trigonal LaSc(BH₄)₆ (space group P-31c, trigonal) by r²SCANh -> mass loss as H₂ in the first decomposition step 2.49 %
orthorhombic sodium aluminum hydride NaAlH₄ (space group Imma, orthorhombic) by r²SCAN -> mass loss as H₂ in the first decomposition step 2.24 %
monoclinic BeBH₄ (space group C2/m, monoclinic) by r²SCAN -> mass loss as H₂ in the first decomposition step 4.93 %
orthorhombic lanthanum hydride LaH₂ (space group Pnma, orthorhombic) by r²SCAN -> mass loss as H₂ in the first decomposition step 1.43 %
monoclinic lithium aluminum hydride LiAl₂H₇ (space group C2/c, monoclinic) by r²SCAN -> mass loss as H₂ in the first decomposition step 4.45 %
orthorhombic BeH(BH₄) (space group I2₁2₁2₁, orthorhombic) by r²SCAN -> mass loss as H₂ in the first decomposition step 8.78 %
Sc3PdH4 (space group P4/mmm) by r²SCAN -> mass loss as H₂ in the first decomposition step 0.82 %
β-KSiH₃ by r²SCAN -> mass loss as H₂ in the first decomposition step 2.87 %